Task: estimate the rVV10 result for GaI in C2/m.
Answer: mean bond length between the I site and its 2 nearest neighbours 2.825 Å